Within WC, the (0001) surface plane of hexagonal Rb3As (d_slab = 16.3 Å) (remark: doubtful: it includes the strain energy of another functional's geometry) is found to have a surface energy σ of 0.29 J/m².
The (11-20) surface plane of InGaAsSb in P3m1 (d_slab = 4.3 Å) was studied in AM05 (remark: doubtful: it includes the strain energy of another functional's geometry), where its surface energy σ equals 0.28 J/m².
Within DFT (PBE), the (0001) surface plane of InCu3O2 in R-3m (d_slab = 6.5 Å) is found to have a surface energy σ of 0.06 J/m².
Within DFT (r2SCAN), the (10-10) surface plane of 2H-AlP (d_slab = 16.7 Å) (remark: doubtful: it includes the strain energy of another functional's geometry) is found to have a surface energy σ of 0.92 J/m².
The (010) surface plane of Pt2Mo-type VNi2 in Immm (d_slab = 3.5 Å) was studied in DFT (PBEsol), where its surface energy σ equals 3.23 J/m².
The (11-20) surface plane of HfTiTaN3 in P3m1 (d_slab = 7.7 Å) was studied in DFT (LDA), where its surface energy σ equals 3.04 J/m².
Within vdW-DF2, the (100) surface of MgPb in C2/m (21.9 Å film) (remark: doubtful: it includes the strain energy of another functional's geometry) is found to have a surface energy σ of 0.27 J/m².
Within DFT (PBE), the (11-20) surface of MgZnS2 in R3m (7.8 Å film) (remark: doubtful: it includes the strain energy of another functional's geometry) is found to have a surface energy σ of 0.47 J/m².
Within DFT (PBEsol), the (010) surface plane of ordered Ta0.5Nb0.5N in Pmm2 (d_slab = 10.3 Å) is found to have a surface energy σ of 3.34 J/m².
Within DFT (PBE), the (10-10) surface of wurtzite GaP in P63mc (6.6 Å film) (remark: doubtful: it includes the strain energy of another functional's geometry) is found to have a surface energy σ of 0.61 J/m². Experimentally, GaP (F-43m) has a surface energy of 1.5 J/m² (single crystal, (110) face, indentation bend fracture).
Within DFT (PBEsol), the (11-20) surface plane of InAlAsSb in R3m (d_slab = 6.6 Å) (remark: doubtful: it includes the strain energy of another functional's geometry) is found to have a surface energy σ of 0.60 J/m².
Within DFT (PBEsol), the (110) surface of anatase TiO2 in I41/amd (4.0 Å film) is found to have a surface energy σ of 1.61 J/m². Experiment gives TiO2 (anatase, I41/amd) a mean surface energy of 0.74 J/m² (anhydrous surface).
Within PET-OMat-S+D3(BJ) (machine-learned potential), the (001) surface plane of KSbSe2 in P2/c (d_slab = 6.3 Å) is found to have a surface energy σ of 0.26 J/m².
The (11-20) surface plane of CdHgSeTe in R3m (d_slab = 6.7 Å) was studied in MS2 (remark: doubtful: it includes the strain energy of another functional's geometry), where its surface energy σ equals 0.23 J/m².
The (010) surface plane of PtPdSi2 in Pmc2_1 (d_slab = 12.0 Å) was studied in PET-OMat-S (machine-learned potential), where its surface energy σ equals 1.76 J/m².
Within DFT (PBEsol), the (110) surface plane of Ca3SnH2 in Cmcm (d_slab = 13.8 Å) is found to have a surface energy σ of 0.88 J/m².
Within PET-OMAD-S (machine-learned potential), the (11-20) surface plane of ordered Hf0.25Zr0.75N in P-6m2 (d_slab = 6.3 Å) is found to have a surface energy σ of 2.49 J/m².
The (11-20) surface of 2H-CuAlO2 in P63/mmc (5.8 Å film) was studied in MACE-MPA-0 (machine-learned potential), where its surface energy σ equals 1.17 J/m².
Within DFT (r2SCAN), the (101) surface plane of ThCr2Si2-type BaRu2As2 (d_slab = 7.9 Å) (remark: doubtful: it includes the strain energy of another functional's geometry) is found to have a surface energy σ of 1.31 J/m².
Within PET-OMAD-S (machine-learned potential), the (010) surface of Sr2HfO4 in Pbam (10.3 Å film) is found to have a surface energy σ of 1.21 J/m².
The (010) surface plane of Ni2GaAs in Pmc2_1 (d_slab = 11.6 Å) was studied in DFT (PBE), where its surface energy σ equals 1.24 J/m².
Within DFT (LDA), the (110) surface plane of chalcopyrite AgGaSe2 in I-42d (d_slab = 6.3 Å) (remark: doubtful: it includes the strain energy of another functional's geometry) is found to have a surface energy σ of 0.44 J/m².
Within DFT (PBE), the (010) surface plane of AlGa5P6 in Cm (d_slab = 5.8 Å) is found to have a surface energy σ of 0.78 J/m².
The (001) surface plane of C49 TiSi2 in Cmcm (d_slab = 8.9 Å) was studied in DFT (PBE), where its surface energy σ equals 1.60 J/m².
Within rev-vdW-DF2, the (11-20) surface of HfNbC2 in R-3m (9.7 Å film) (remark: doubtful: it includes the strain energy of another functional's geometry) is found to have a surface energy σ of 3.72 J/m².
The (10-10) surface plane of RhCo in R-3m (d_slab = 3.8 Å) was studied in PET-OMat-S (machine-learned potential), where its surface energy σ equals 2.26 J/m².
The (111) surface plane of MgZr3 in Pm-3m (d_slab = 5.1 Å) was studied in EAM (force field), where its surface energy σ equals 1.29 J/m².
Within AM05, the (110) surface plane of c-BP (d_slab = 16.0 Å) (remark: doubtful: it includes the strain energy of another functional's geometry) is found to have a surface energy σ of 2.20 J/m².
The (110) surface plane of Ru2PtCoAl2 in P4mm (d_slab = 4.1 Å) was studied in PET-OMat-S (machine-learned potential), where its surface energy σ equals 1.84 J/m².
The (001) surface plane of Sr2CuO4 in I4/mmm (d_slab = 6.2 Å) was studied in DFT (PBE), where its surface energy σ equals 0.51 J/m².
Within r2SCAN+rVV10, the (11-20) surface plane of LiSbTe2 in P-3m1 (d_slab = 8.5 Å) (remark: doubtful: it includes the strain energy of another functional's geometry) is found to have a surface energy σ of 0.45 J/m².
The (11-20) surface plane of CdHgZnSe3 in P3m1 (d_slab = 4.3 Å) was studied in PET-OMat-S (machine-learned potential), where its surface energy σ equals 0.15 J/m².